- MoMnFeAl (P4mm, #99), Ti(Mn), 1 in every 8 substituted: MACE-MPA-0 (machine-learned potential) substitution energy 0.29 eV